Calculated properties

Y₂Al₃ (Cmce) by r2SCAN meta-GGA => principal component of the electric field gradient at the yttrium site -1.30 ×10²¹ V/m², ηQ(Y) 0.83
Fr₂TaOCl₅ (I4mm) by r2SCAN+rVV10 => principal component of the electric field gradient at the oxygen site -5.73 ×10²¹ V/m², ηQ(O) 0.00, unsigned quadrupole coupling constant (QCC) of O 3.55 MHz, highest O NQR frequency 1.06 MHz